DFT results

We ran rev-vdW-DF2//r²SCAN+rVV10 on the reaction HfCl4 → HfCl3* + Cl* (dissociative adsorption) on HfO2 (amorphous, bare surface) (1.19 nm² cell) (remark: r2SCAN+rVV10 missed its lab check on barriers; a higher saddle may lie on the way; a lower path may exist; one patch of a glass that a learned potential made) and found that its transition-state energy above the adsorbed reactants is 1.12 eV.
When the reaction O-Ta(NMe2)4* + H2O + H2O → O-Ta(NMe2)3(OH)* + HNMe2 + H2O (co-reactant's ligand exchange; following O-H* + Ta(NMe2)5 → O-Ta(NMe2)4* + HNMe2; the grafted Ta is bonded to one O of the surface) on α-cristobalite SiO2(101) with a single-silanol surface concentration of 4.9 × 10¹⁴ cm⁻² (1.63 nm² cell) is calculated with HSE06-D3(BJ)//r²SCAN+rVV10 with a ωB97M-V cluster correction (remark: not checked against measurements), the E_ads of both molecules co-adsorbed before reaction, negative when bound is -1.17 eV, the overall reaction energy ΔE (isolated reactants → isolated products) is -0.45 eV, the energy change on going from infinitely separated reactants to surface-bound products, before any desorb is -1.72 eV and the desorption energy for both volatile products is 1.26 eV.